Computed values

Task: estimate the r2SCAN result for Fr2NbSeCl5 (I4mm) (+1.5% uniaxial strain along [001]).
Answer: average strain perpendicular to the loading direction -0.434 %

Task: estimate the HSE06 result for Cl6 Cs2 In1 Li1 (P-3m1) (uniaxially strained by -0.75% along [1-100]).
Answer: average strain perpendicular to the loading direction 0.126 %

Q: What does r2SCAN give for MgGeN2 (P3m1) (-2% uniaxial strain along [0001])?
A: The average strain perpendicular to the loading direction is 0.407 %.

Task: estimate the r2SCAN result for RbPtO6Cl (P312) (-0.5% uniaxial strain along [0001]).
Answer: average strain perpendicular to the loading direction 0.038 %

Task: estimate the r2SCAN result for SiGe4C (P3m1) (+0.75% uniaxial strain along [1-100]).
Answer: average strain perpendicular to the loading direction -0.167 %

Q: What does r2SCAN give for In2Ga2As3Sb (P3m1) (-1.6% uniaxial strain along [1-100])?
A: The average strain perpendicular to the loading direction is 0.411 %.

Q: What does r2SCAN give for Al1 As1 (P4_2/mnm) (uniaxially strained by -3.6% along [110])?
A: The average strain perpendicular to the loading direction is 1.048 %.

Q: What does r2SCAN give for Ag2 Mg1 Se4 Sn1 (P-42m) (uniaxially strained by +3% along [001])?
A: The average strain perpendicular to the loading direction is -1.233 %.

Task: estimate the r2SCAN result for beta-cristobalite SiO2 (I-42d) (uniaxially strained by -2% along [110]).
Answer: average strain perpendicular to the loading direction 0.040 %

Task: estimate the HSE06+D3 result for 3R-MoSe2 (uniaxially strained by -1% along [11-20]).
Answer: average strain perpendicular to the loading direction 0.214 %

Q: What does r2SCAN give for Bi2 Na2 O2 S1 Se1 (P4mm) (uniaxially strained by +1.5% along [001])?
A: The average strain perpendicular to the loading direction is -0.333 %.

Task: estimate the r2SCAN result for F6 Hg1 Mg1 Na2 (R3) (uniaxially strained by -1% along [1-100]).
Answer: average strain perpendicular to the loading direction 0.392 %

Task: estimate the r2SCAN result for AlB2-type TaB2 (uniaxially strained by -3% along [11-20]).
Answer: average strain perpendicular to the loading direction 0.760 %

Task: estimate the r2SCAN result for Al2AsSb (P-4m2) (-1% uniaxial strain along [110]).
Answer: average strain perpendicular to the loading direction 0.325 %

Q: What does r²SCAN+D3(BJ) give for Hf2 S2 Se4 Sn1 (P3m1) (uniaxially strained by -2% along [11-20])?
A: The average strain perpendicular to the loading direction is 0.409 %.

Task: estimate the r2SCAN result for Ge2 Ni1 Pt1 Si2 (R-3m) (uniaxially strained by -1.2% along [0001]).
Answer: average strain perpendicular to the loading direction 0.402 %